rev-vdW-DF2 gives Al(CH₃)₃Br* + TiBr₃* → Al(CH₃)₂Br* + Ti(CH₃)Br₃* on Al₃Ti(110) (Al termination) (remark: close to its periodic image, so may depend on the cell's size; the saddle is only one stage's, and another may be higher; DFT didn't follow the whole path) a TS Al···C distance (bond cleavage) of 2.02 Å, a length of the forming C-Ti bond in the transition state of 3.26 Å, an absolute value of the transition-state imaginary frequency, frozen slab of 20 cm^-1, a net Bader charge of the adsorbate at the transition state of -1.70 e and a ΔE_ZPE‡ for the forward reaction of 0.01 eV.
DD-RSH-CAM gives the As_Cd defect in zinc blende CdS (remark: a further charge may be stable) a q_max (stable charge states) of 3 e and a lowest stable net charge of 0.00 e.
r2SCAN+rVV10 gives a (111)-oriented SrTiO₃/BaTiO₃ perovskite superlattice (3 and 1 cation planes in turn, stress-free, space group Cm) (remark: not checked against measurements) an effective number of neighbours coordinating barium of 12.0, a largest deviation of Ba from its ideal lattice site of 0.05 Å, an average Ti–ligand bond length of 1.952 Å, a shortest bond distance involving titanium of 1.891 Å, an effective number of neighbours coordinating titanium of 5.8 and a largest deviation of Ti from its ideal lattice site of 0.11 Å.
HSE06//r2SCAN+rVV10 gives the reaction O(surface) + F2(g) → 2 F(surface) + 1/2 O2(g) on initially clean monoclinic ZrO₂(1̄11) with 1.5 O per nm² each replaced by 2 F (in-plane supercell area: 1.33 nm2) (remark: not checked against measurements) a cumulative average reaction energy up to this coverage, starting from zero of -5.42 eV.
rev-vdW-DF2 predicts that one As atom replacing one Si atom 0.6 Å under the Si-terminated (111) face of TiSi₂ in the C54 structure (indexed with a < b < c) (remark: the clean surface is partly reconstructed) has a h_As above the clean-surface top atomic plane of -0.28 Å, an off-center displacement of As of 0.37 Å, an As–Ti NN distance of 2.48 Å, an As–Si NN distance of 2.50 Å, a partial charge on As from Bader analysis of -0.88 e and a largest host-lattice atomic displacement u_max of 0.12 Å.
r2SCAN with HSE06 band edges predicts that the Ptᵢ defect in α-Si₃N₄ (remark: a lower state may be missing; spin-orbit coupling matters here, and is left out; less sure for a partly filled d or f shell; the host's gap may be too narrow) has a (+/0) thermodynamic transition level above the valence band edge of 2.23 eV and a donor ionization energy (+/0) of 3.90 eV.
r2SCAN gives the Si_Al defect in Ni₂Al₃ (space group P3̄m1) (Al site with multiplicity 1 and Wyckoff letter a) (remark: not checked against measurements) a formation energy relative to the most stable Si site in the extreme Ni-rich limit, where a native defect has zero formation energy of 0.00 eV, a formation energy relative to the most stable Si site in the extreme Al-rich limit, where a native defect has zero formation energy of 0.03 eV and a defect formation energy relative to the lowest-energy Si site, with chemical potentials halfway between their extremes of 0.00 eV.
HSE06 gives Pd on Si's site in zinc-blende SiGe (space group F-43m) (an ordered alloy, in its lowest form at each charge) (remark: the spin is unsure; not checked against measurements) a lowest principal value of the elastic dipole tensor for q = -1, EF = E_VBM (positive = expansive) of -6.4 eV, an intermediate principal value of the elastic dipole tensor (positive = expansive) for charge state -1, Fermi level at the VBM of -1.1 eV and a largest principal value of the elastic dipole tensor in charge state -1 with the Fermi level at the VBM (positive for lattice expansion) of 8.9 eV.
ωB97M-V//ωB97X-D3(BJ) gives the gas-phase dissociative electron attachment e⁻ + MgH(NEtMe) → Mg(NEtMe) + H⁻ (remark: not checked against measurements) a thermochemical threshold at 0 K of 2.35 eV.
RPBE//r2SCAN+rVV10 predicts that the removal of one surface atom as MoCl3(g) on Mo(110), with half a layer of O in threefold hollows (2×1), after adsorbing 10.7 Cl per nm² (1.12 nm² cell) (remark: not checked against measurements; a rebuilt layer, which a real surface needn't reach; an upper bound) has a lowest-energy removal cost among the sites examined, any ligands taken off the surface of 1.21 eV.
PBE0-D3(BJ)//ωB97X-D3(BJ) gives gaseous RuCpH (name: (cyclopentadienyl)hydridoruthenium) (remark: not checked against measurements) a vertical ionization energy of 7.30 eV, an AIE of 7.04 eV and a vertical electron affinity of 0.40 eV.
optB88-vdW//rev-vdW-DF2 gives the reaction TiN* → Ti* + N* on N/Ti-terminated TiN(100) (remark: this method puts whole depositions too far uphill) a ΔEr (each adsorbed species calculated separately) of 3.01 eV.
LAK on r2SCAN geometries gives an O atom (bonded to 4 In; 2.69 Å from the defect) at an O vacancy (charge 0; the missing O was bonded to 2 In and 1 Zn; nearest metals In at 1.7 Å, Zn at 1.8 Å, In at 1.9 Å, In at 3.3 Å and Zn at 3.3 Å) in amorphous In-Ga-Zn oxide (In:Ga:Zn = 3:1:1) (remark: such values missed their lab check; a learned potential made the glass; it may ionize in a larger cell; includes a lasting rearrangement of the glass) a ¹⁷O quadrupolar coupling constant C_Q of 2.29 MHz.
transition-state theory on HSE06-D3(BJ)//r2SCAN+rVV10 predicts that (cyclopentadienyl)tris(dimethylamido)hafnium adsorbed on a full inhibitor layer of HCOOH (bound by HCOOH + OH* → CHO2* + H2O; 6.7 per nm²), less one molecule per cell, on amorphous HfO₂ with 6.7 OH per 100 Å² of surface (supercell area 1.19 nm², p_gas = 10 Pa) (remark: not checked against measurements; one patch of a glass that a learned potential made; with estimated vibrations) has a log10 θeq of the intact molecule at 250 °C, neglecting reactions of -5.5.
r2SCAN molecular dynamics predicts that one impact of a neutral 6.8 eV Xe atom on clean (111) surface of platinum (45° off-normal incidence, aimed along a line 0.89 Å from one top-layer Pt atom and 1.11 Å from another, substrate temperature 0 K, depths relative to the highest substrate atom, negative above it) (remark: one trajectory, not a mean) has a kinetic energy (KE) of the substrate atoms at a simulation time of 357.9 fs of 1.62 eV.
scalar-relativistic CCSD(T) predicts that an isolated pair of neutral Ca and Te atoms (lowest electronic state found, relative to the separate atoms) (remark: not checked against measurements) has an interaction potential at an internuclear distance of 0.25 Å of 10685.3 eV, an interaction potential at an internuclear distance of 0.3 Å of 6979.8 eV, an interaction potential at an internuclear distance of 0.35 Å of 4709.2 eV, an interaction potential at an internuclear distance of 0.4 Å of 3311.1 eV, an interaction potential at an internuclear distance of 0.45 Å of 2411.7 eV and an interaction potential at an internuclear distance of 0.5 Å of 1810.0 eV.
r2SCAN predicts that Si_Zn with added H near the a-Al₂O₃/a-InGaZn₄O₇ interface (2.6 Å deep in a-InGaZn₄O₇, measured from interface 1) (remark: one site in one model; one charge is only metastable; the glass itself may hold the carrier; the same calculation in HSE06 missed its lab check) has a (+2/+1) charge transition level above the a-InGaZn₄O₇ VBM of -0.41 eV.
r2SCAN-D4//ωB97X-D3(BJ) predicts that the gas-phase dissociative electron attachment e⁻ + SiH2F(NsBu2) → SiH2(NsBu2)⁻ + F (remark: not checked against measurements) has a thermochemical threshold at 0 K of 5.45 eV.
optB88-vdW//rev-vdW-DF2 predicts that Rh(cod) adsorbed on Rh(111) (cod: 1,5-cyclooctadiene) (remark: the same calculation in rev-vdW-DF2 missed its lab check) has a formation energy referenced to solid Rh and gas-phase CH₄ and H₂ of 6.62 eV.
HSE06 predicts that the Niᵢ defect in zinc blende AlP (space group F4̄3m) (Δμi = 0 for all elements, relative to the elemental phases) (remark: a lower state may be missing; a hybrid suits this metal reservoir poorly; not checked against measurements) has an E_form (EF at midgap) of 0.75 eV, a preferred defect charge q with the electron chemical potential at mid-gap of 0.00 e, a formation energy at the VBM for charge state +1 of -0.34 eV and a formation energy at the VBM for charge state 0 of 0.75 eV.
scalar-relativistic r2SCAN predicts that an isolated Kr⁰–Sb⁰ atom pair (lowest state found, E(AB) − E(A) − E(B)) (remark: not checked against measurements) has an interaction potential at an internuclear distance of 1.3 Å of 72.73 eV, an interaction potential at an internuclear distance of 1.4 Å of 50.76 eV, an interaction potential at an internuclear distance of 1.5 Å of 35.48 eV, an interaction potential at an internuclear distance of 1.6 Å of 24.82 eV, an interaction potential at an internuclear distance of 1.8 Å of 12.30 eV and an interaction potential at an internuclear distance of 2 Å of 6.332 eV.
DD-RSH-CAM predicts that interstitial Cr in beta-MoSi2 (space group P6222) (remark: a lower state may be missing; a charge may not be stable; this method missed its lab check) has a lowest stable net charge of -2 e.
PBEsol gives the band of the umbrella of SiH3 bonded to Si (one mode per cell) at the reacting site after the step Si2H6(g) → Si2H5* + H* (at an adatom and the nearest rest atom (bare Si and bare Si)) on clean Si(111)-2×2 with adatoms (1.5 nm² cell) (remark: not checked against measurements; the product may have lower forms) an absolute IR intensity A per cell (E-field perpendicular to the surface) of 15 km/mol.
HSE06 ΔSCF on HSE06+D3(BJ) geometries gives the mean line of the regular O atoms inside the amorphous Al2O3 in a stack of amorphous Al₂O₃/monolayer MoS₂ stack (remark: one small model of the interface) a core-level O 1s binding energy (from the valence band maximum of monolayer MoS2, calibrated to one measured line) of 529.27 eV.